First-principles data

Crystal; System; Method; Remark; Result
CoCp(CO)2 adsorbed on Si-terminated CoSi2(111) precovered with 6.1 I per nm²; in-plane cell area 1.49 nm²; r2SCAN+rVV10//rev-vdW-DF2; "the same calculation in rev-vdW-DF2 missed its lab check on clean surfaces; the search may have missed a lower arrangement of the layer"; chemisorption or physisorption energy (negative if bound) -0.59 eV
adsorbed (CH3)3Ga on a bare GaSb(110) surface; molecular adsorbate, areal density 0.63 nm⁻²; RPBE-D3//r2SCAN+rVV10; "the same calculation in r2SCAN+rVV10 missed its lab check; at best metastable, as a reacted form is lower in r2SCAN+rVV10"; E_slab+ads − E_slab − E_ads,free -0.63 eV
Al(N(CH3)2)2(Me-amd) adsorbed on Al/Cu-terminated θ-CuAl2(101); Me-amd: N,N'-dimethylacetamidinate; RPBE//rev-vdW-DF2; the same calculation in rev-vdW-DF2 missed its lab check; "chemisorption or physisorption energy (negative if bound) -0.13 eV; formation energy referenced to solid Al and gas-phase CH₄, NH₃ and H₂ 8.59 eV"
atomic F adsorbed on Ru/Si-terminated CsCl-type RuSi(110) precovered with 4.1 F per nm²; 0.97 nm² cell; RPBE//rev-vdW-DF2; the same calculation in rev-vdW-DF2 missed its lab check on clean surfaces; "chemisorption or physisorption energy (negative if bound) -4.08 eV; adsorption energy penalty vs. the clean surface (positive = weaker binding) 0.22 eV"
1,3-CHD on Mo(110) with 3.6 preadsorbed N(CH₃)₂ per nm²; 1.12 nm² cell, chd: 1,3-cyclohexadiene; r2SCAN+rVV10//rev-vdW-DF2; "the same calculation in rev-vdW-DF2 missed its lab check on clean surfaces; the layer rearranges into a higher form than its reference, and a lower one may exist"; "chemisorption or physisorption energy (negative if bound) -1.49 eV; adsorption energy penalty vs. the clean surface (positive = weaker binding) 1.55 eV"
Ru(EtCp)2 adsorbed on bare hexagonal La2O3(0001); molecular adsorbate, areal density 0.83 nm⁻²; ωB97M-V//r2SCAN+rVV10; not checked against measurements; E_slab+ads − E_slab − E_ads,free -1.05 eV
AlH3(N(CH3)3) adsorbed on Al/Co-terminated CoAl(110) precovered with 17.6 Co per nm²; in-plane cell area 0.91 nm²; RPBE//rev-vdW-DF2; "the same calculation in rev-vdW-DF2 missed its lab check on clean surfaces; may include the slab's own magnetism; an adsorbed state may be short-lived; it may split as it lands"; "chemisorption or physisorption energy (negative if bound) -1.83 eV; adsorption energy penalty vs. the clean surface (positive = weaker binding) 0.65 eV"
Si3H8 adsorbed on Ni-terminated δ-Ni2Si(100) (axes b < a < c) precovered with 2.9 CH2CHCH2 per nm²; 1.05 nm² cell; RPBE//rev-vdW-DF2; "the same calculation in rev-vdW-DF2 missed its lab check on clean surfaces; the layer rearranges into a higher form than its reference, and a lower one may exist; an adsorbate has partly split; it may split as it lands"; "chemisorption or physisorption energy (negative if bound) -0.30 eV; adsorption energy penalty vs. the clean surface (positive = weaker binding) 1.92 eV"
MoO2Cl2 adsorbed on Si-terminated Mo3Si(110) precovered with 3.7 N(CH3)2 per nm²; 1.35 nm² cell; optB88-vdW//rev-vdW-DF2; "the same calculation in rev-vdW-DF2 missed its lab check on clean surfaces; the layer rearranges into a higher form than its reference, and a lower one may exist; the search may have missed a lower arrangement of the layer"; chemisorption or physisorption energy (negative if bound) -2.53 eV
SiMe3(NHSiMe3) adsorbed on a free monolayer of WS2; coverage 0.72 per nm², intact; r2SCAN+rVV10; not checked against measurements; E_slab+ads − E_slab − E_ads,free -0.52 eV
I adatom on Al-terminated Al₃Ta(110) at an Al precoverage of 17.2 nm⁻²; in-plane cell area 1.4 nm²; optB88-vdW//rev-vdW-DF2; the same calculation in rev-vdW-DF2 missed its lab check on clean surfaces; "chemisorption or physisorption energy (negative if bound) -2.71 eV; adsorption energy penalty vs. the clean surface (positive = weaker binding) 0.19 eV"
CH3 adsorbed on Si-terminated IrSi(011) (axes b < a < c) precovered with 4.4 PF3 per nm²; in-plane cell area 1.57 nm²; r2SCAN+rVV10//rev-vdW-DF2; the same calculation in rev-vdW-DF2 missed its lab check on clean surfaces; "chemisorption or physisorption energy (negative if bound) -2.49 eV; adsorption energy penalty vs. the clean surface (positive = weaker binding) 0.22 eV"
SiHMe3 adsorbed on Si(111), with one CH3 on each top Si atom; molecular adsorbate, areal density 0.87 nm⁻²; ωB97M-V//r2SCAN+rVV10; not checked against measurements; E_slab+ads − E_slab − E_ads,free -0.31 eV
O₃ at the mono-H-terminated Ge(111) surface, one H per topmost Ge; molecular adsorbate, areal density 0.80 nm⁻²; HSE06-D3//r2SCAN+rVV10; "not checked against measurements; at best metastable, as a reacted form is lower in r2SCAN+rVV10"; E_slab+ads − E_slab − E_ads,free -0.43 eV
AlF₂I surface species on a Ni₂Al₃(101̄1) slab with aluminum termination; -; rev-vdW-DF2; this method missed its lab check; "chemisorption or physisorption energy (negative if bound) -2.70 eV; formation energy referenced to solid Al and gas-phase HF, HI and H₂ -6.08 eV"
C2H4 adsorbed on bare monoclinic HfO2(001); coverage 0.95 per nm², intact; ωB97M-V//r2SCAN+rVV10; "the surface is metastable, as it has a lower form; a bond of the surface opens"; E_slab+ads − E_slab − E_ads,free -1.28 eV
ZrCl₄ on clean ZrN(100); molecular adsorbate, areal density 0.73 nm⁻²; vdW-DF2; the same calculation in r2SCAN+rVV10 missed its lab check; E_slab+ads − E_slab − E_ads,free -4.11 eV
Ru(C6H6)(chd) adsorbed on Al-terminated RuAl(100) precovered with 16.1 H per nm²; 1.61 nm² cell, chd: 1,3-cyclohexadiene; r2SCAN+rVV10//rev-vdW-DF2; the same calculation in rev-vdW-DF2 missed its lab check on clean surfaces; chemisorption or physisorption energy (negative if bound) -1.98 eV
N₂ on rutile SnO₂(110) with a fluorinated surface of 4.7 terminal and 4.7 bridging F per nm²; molecular adsorbate, areal density 0.78 nm⁻²; rev-vdW-DF2//r2SCAN+rVV10; "not checked against measurements; depends on the slab's thickness"; E_slab+ads − E_slab − E_ads,free -0.13 eV
O₂* on hfac-precovered Rh(111) (1.3 hfac/nm²); 1.57 nm² cell, hfac: hexafluoroacetylacetonate; rev-vdW-DF2; this method missed its lab check on clean surfaces; chemisorption or physisorption energy (negative if bound) -1.71 eV
CH₃CH₂CHCH₂ adsorbate on Ir(100); -; optB88-vdW//rev-vdW-DF2; the same calculation in rev-vdW-DF2 missed its lab check; "chemisorption or physisorption energy (negative if bound) -1.74 eV; formation energy relative to CH₄(g) and H₂(g) 1.69 eV"
Si3H8 adsorbed on Si-terminated tetragonal MoSi2(112) precovered with 3.6 (Cp) per nm²; in-plane cell area 1.65 nm²; rev-vdW-DF2; "this method missed its lab check on clean surfaces; the search may have missed a lower arrangement of the layer"; chemisorption or physisorption energy (negative if bound) -0.41 eV
atomic N adsorbed on fluorinated monoclinic ZrO2(001), with 7.5 bridging F per nm²; coverage 0.93 per nm²; ωB97M-V//r2SCAN+rVV10; "not checked against measurements; a bond of the surface opens"; "E_slab+ads − E_slab − E_ads,free -1.45 eV; adsorption energy E_ads, with ½ E(N₂) as the adsorbate reference 3.56 eV"
Al(CH3)2F adsorbed on Al-terminated D023-ZrAl3(110); -; optB88-vdW//rev-vdW-DF2; "the same calculation in rev-vdW-DF2 missed its lab check; some starts fell apart, so it may be short-lived"; "chemisorption or physisorption energy (negative if bound) -1.51 eV; formation energy referenced to solid Al and gas-phase CH₄, HF and H₂ -1.85 eV"